Calculated properties

formula, case, method, remark, core-level O 1s binding-energy shift (relative to its element's mean in the defect-free film) [eV]
a-Ga-Zn-O (cation ratio Ga:Zn = 1:2), "O atom (neighbours Zn at 1.95 Å (which has 3 O), Zn at 1.96 Å (4 O), Zn at 1.98 Å (5 O), Zn at 1.99 Å (4 O); 2.65 Å from the defect) at an O vacancy (charge 0; the missing O was bonded to 1 Ga and 3 Zn; nearest metals Zn at 1.4 Å, Ga at 1.7 Å, Zn at 1.9 Å, Zn at 2.4 Å and Zn at 3.4 Å)", HSE06 ΔSCF on r2SCAN geometries, not checked against measurements; a learned potential made the glass, -0.62